crystal & space group & method & result \\
\hline
SrLa2Mg & P4mm & r²SCAN & magnesium site moment -0.07 μB \\
tetragonal K₂NpF₈ & I4/mmm, tetragonal & r²SCAN & neptunium site moment 0.94 μB \\
tetragonal ScMn₂Ni₉ & P4/mmm, tetragonal & r²SCAN & scandium site moment -0.15 μB; manganese site moment 3.56 μB \\
tetragonal Ti₅NbSn₂ & I4/mmm, tetragonal & r²SCAN & niobium site moment -0.13 μB \\
triclinic CoTcO₄Cl & P1̄, triclinic & r2SCAN+U+rVV10 & cobalt site moment 2.57 μB; chlorine site moment 0.09 μB \\
half-Heusler TiFeSb & - & r²SCAN & titanium site moment -0.84 μB; iron site moment 2.04 μB \\
monoclinic Y₆RhTe₅ & C2/m, monoclinic & r2SCAN+rVV10 & rhodium site moment -0.07 μB \\
Tl2HgNpBr6 & R3 & r2SCAN+U & neptunium site moment 3.00 μB \\
rhombohedral K₂NaVI₆ & R3̄, rhombohedral & r2SCAN+U+rVV10 & vanadium site moment 2.01 μB \\
TaNiRuZn & F-43m & r²SCAN & tantalum site moment 0.03 μB; nickel site moment 0.27 μB; ruthenium site moment 0.12 μB \\
EuTi(PO4)2 & C2 & r²SCAN & europium site moment 6.54 μB; titanium site moment 0.23 μB \\
hexagonal Nb₂MnNi₃ & P6₃/mmc, hexagonal & r²SCAN & niobium site moment -0.47 μB; manganese site moment 3.12 μB; nickel site moment 0.28 μB \\